formula & symmetry & system & functional & remark & result \\
\hline
TiRbBr3 & No. 194 & -0.8% biaxial strain in the (11-20) plane & r2SCAN & - & DOS near E_F (about ±0.2 eV) 0.491 states/eV per atom \\
VTi4C2N3 & No. 160 & - & r2SCAN & - & DOS near E_F (about ±0.2 eV) 0.334 states/eV per atom \\
ZnAu3Y4 & No. 123 & -2% biaxial strain in the (001) plane & PBEsol & - & DOS near E_F (about ±0.2 eV) 0.682 states/eV per atom; ⟨σ_∥⟩ (tension positive) -2.310 GPa \\
Ga5CoHf & No. 123 & - & BEEF-vdW & - & DOS near E_F (about ±0.2 eV) 0.379 states/eV per atom \\
NbHf4C4 & No. 87 & -1% biaxial strain in the (001) plane & PBEsol & - & DOS near E_F (about ±0.2 eV) 0.444 states/eV per atom; strain energy 4.231 meV/atom; ⟨σ_∥⟩ (tension positive) -4.989 GPa \\
Zr4O2SbS & P-6m2 & on the lattice of Zr4C2SbS & PBEsol & - & DOS near E_F (about ±0.2 eV) 0.664 states/eV per atom \\
Au6PdMg & No. 139 & -0.8% biaxial strain in the (001) plane & r2SCAN & - & DOS near E_F (about ±0.2 eV) 0.286 states/eV per atom; ⟨σ_∥⟩ (tension positive) -0.762 GPa \\
SnHgPb2Te4 & No. 10 & - & LAK & - & DOS near E_F (about ±0.2 eV) 0.235 states/eV per atom \\
Ni2PdHfSi4 & No. 6 & -1.2% uniaxial strain along [001] & PBEsol & - & DOS near E_F (about ±0.2 eV) 0.417 states/eV per atom; strain energy 0.286 meV/atom; axial stress under uniaxial loading (tensile positive) -0.802 GPa \\
Cr3Ge & No. 223 & - & mBEEF & - & DOS near E_F (about ±0.2 eV) 0.701 states/eV per atom \\
ZnCu2RuSc4 & No. 166 & on the lattice of Sc4RuPd2Zn & r2SCAN & - & DOS near E_F (about ±0.2 eV) 0.642 states/eV per atom \\
VZr3O & No. 63 & spins ferromagnetic & N12 & - & DOS near E_F (about ±0.2 eV) 1.041 states/eV per atom; spin polarization near the Fermi level -10.94 %; highest spin magnetic moment among all atomic sites 1.324 Bohr magnetons \\
HgSnS & Cmcm & at 1 GPa & LDA & - & DOS near E_F (about ±0.2 eV) 0.107 states/eV per atom \\
CuIn2O4 & No. 139 & - & N12 & - & DOS near E_F (about ±0.2 eV) 0.106 states/eV per atom \\
AlZr3O & No. 63 & - & HSE06 & - & DOS near E_F (about ±0.2 eV) 0.416 states/eV per atom \\
Pt2B & Pnnm & at 16 GPa & mBEEF & - & DOS near E_F (about ±0.2 eV) 0.239 states/eV per atom \\
BaNiPb3 & I4mm & on the lattice of BaNiSn3 & LDA & - & DOS near E_F (about ±0.2 eV) 0.343 states/eV per atom \\
Pd2AgY3Si2Ge & No. 38 & +1% uniaxial strain along [100] & PBEsol & - & DOS near E_F (about ±0.2 eV) 0.581 states/eV per atom; strain energy 0.581 meV/atom; axial stress under uniaxial loading (tensile positive) 0.920 GPa \\
Al3Ni4MgCa2 & No. 115 & +0.8% uniaxial strain along [001] & v2-sregTM & doubtful & DOS near E_F (about ±0.2 eV) 0.600 states/eV per atom \\
Al3Pt2 & No. 164 & +0.75% shear strain between [0001] and [1-100] & HSE03 & - & DOS near E_F (about ±0.2 eV) 0.157 states/eV per atom \\
B1 cadmium telluride & - & -0.8% uniaxial strain along [001] & PBEsol & - & DOS near E_F (about ±0.2 eV) 0.457 states/eV per atom; mean Fermi speed 6.025 10⁵ m/s; strain energy 0.522 meV/atom; axial stress under uniaxial loading (tensile positive) -0.723 GPa \\
TiRuCu & I4mm & - & r2SCAN+rVV10 & - & DOS near E_F (about ±0.2 eV) 0.845 states/eV per atom; mean Fermi speed 2.514 10⁵ m/s \\
TaNb2SiGe5 & No. 5 & +1.2% biaxial strain in the (001) plane & LDA & - & DOS near E_F (about ±0.2 eV) 0.385 states/eV per atom \\
ZnPd2RuSc4 & No. 166 & - & r2SCAN & doubtful: the k-mesh, or the interpolation on it, may be too coarse & DOS near E_F (about ±0.2 eV) 0.532 states/eV per atom \\